Task: estimate the MS0 result for Y_{Ba} (9-fold site) in Ba5O14V5 (space group P-3m1) (substituted fraction x = 1/5).
Answer: mean density of states in a window of roughly ±0.4 eV centred on EF 0.291 states/eV per atom, electron spin polarization in an energy window around EF 98.59 %, M_tot per cell 8 Bohr magnetons and highest spin moment of any atom 2.261 Bohr magnetons

Task: estimate the r2SCAN+SOC result for Mo2Al2B7C (space group Fmm2) (close pair).
Answer: mean density of states in a window of roughly ±0.4 eV centred on EF 0.257 states/eV per atom